Computed values

niobium manganese cobalt silicide Nb$_{4}$Mn$_{6}$CoSi in P$\bar{3}$m1 by DFT (PBEsol) -> formation energy from the elements -0.30 eV/atom
GeSbSe in P$\bar{3}$m1, start: HSE06 by G0W0 from HSE06 with spin-orbit coupling -> G₀W₀ margin of the topological class 0.03 eV, E$_{inv}$ (G0W0, negative for inverted bands) 0.03 eV
copper iron gallium oxide Cu$_{2}$FeGa$_{3}$O$_{8}$ in C2/m by r2SCAN+U -> cell volume per atom 10.3 Å³/atom
barium hafnium oxide Ba$_{3}$HfO$_{5}$ in P2$_{1}$/m by r2SCAN meta-GGA -> cell volume per atom 18.1 Å³/atom